formula	symmetry	case	theory	remark	result	experiment
Fe2Si	P-3m1	spins ferromagnetic	OFR2	doubtful: it includes the strain energy of another functional's geometry	formation energy per atom -0.35 eV/atom	Fe2Si (phase not stated): formation enthalpy = -77.9 kJ/mol
CuCdAlTe3	Cm, #8	-	PET-MAD-S 1.6 (machine-learned potential)	-	formation energy per atom -0.47 eV/atom	-
VWFe4	F-43m, #216	-	PET-OMat-S (machine-learned potential)	-	polycrystalline longitudinal elastic wave velocity v_l 5.219 km/s; v_t (polycrystal) 2.838 km/s; Debye temperature derived from elastic moduli 411.1 K	-
Mn7CuN2	P4/mmm, #123	-	DFT-PBEsol	doubtful: the cell isn't fully relaxed	near-Fermi-level density of states (DOS, window half-width ≈ 0.2 eV) 0.988 states/eV per atom; spin polarisation near the Fermi level -31.08 %; largest atomic spin magnetic moment 2.676 Bohr magnetons	-
bcc argon	Im-3m, #229	-	PBEsol+D3(BJ)-ATM	doubtful	hole effective mass m_h* harmonically averaged over directions 3.275 m_e	-
FeAlO4	P21/c, #14	-	MACE-MPA-0 (machine-learned potential)	not the ground state; without LO-TO splitting	top zone-centre optical mode 556 cm-1	-
nickel niobate (NiNb2O6)	Cmmm, #65	-	DFT-r2SCAN	not the ground state	ρ 5.564 g/cm³; mean nearest-neighbour distance 1.948 Å; lattice parameter a 6.579 Å; b lattice parameter 6.663 Å; c 9.272 Å; average distance from the Nb site to its 6 nearest neighbors 1.994 Å	-
CoNiGe2Si2	R3m, #160	P = 7.5 GPa	WC	-	near-Fermi-level density of states (DOS, window half-width ≈ 0.2 eV) 0.193 states/eV per atom	-
Sc2TiO	P63/mmc	+1% biaxial strain in the (0001) plane	DFT-r2SCAN	-	lattice parameter a 3.160 Å; c 15.07 Å; ρ 3.917 g/cm³; mean nearest-neighbour distance 2.458 Å; shortest O–neighbor distance in the first coordination shell 2.265 Å; distance from O to its farthest first-shell neighbor 2.265 Å	-
Ba2MgS3	P-3m1, #164	-	DFT-HSE06	-	electron effective mass m* 0.44 m_e	-
MnNbSe3	P21/m, #11	with the lattice vectors of MnVSe3	rVV10	-	net magnetization 0.00 μB per atom	-
bismuth disulfide (BiS2)	C2/m, #12	+1.6% uniaxial deformation along [001], cell otherwise fixed	r2SCAN+D3(BJ)	-	mean nearest-neighbour distance 2.429 Å; shortest Bi–neighbor distance in the first coordination shell 2.607 Å; distance from Bi to its farthest first-shell neighbor 3.431 Å	-